compound	case	method	remark	mean S-Ti ICOHP for added sulfur bonded to 1 Ti [eV]	mean S-Ti bond order (ICOBI) for added S bonded to 1 Ti
S-adsorbed TiN(100) (θ = 1.4 S/nm², initially adsorbate-free surface)	surface unit cell of 0.71 nm²	r2SCAN+rVV10	a rebuilt layer, which a real surface needn't reach; from a provisional projection	-6.80	1.88